First-principles data

At the PBEsol level, C_i at the fcc Cu asymmetric Σ75 (3 -4 0)/(2 -11 10) GB (52.2° misorientation) (MLFF-screened site, rank 3 out of 70 counting from the most stable, areal solute concentration 1.04 atoms/nm²) (remark: not checked against measurements; may depend on the cell's size) shows a segregation energy from its most stable site in bulk Cu (negative if bound) of -0.83 eV.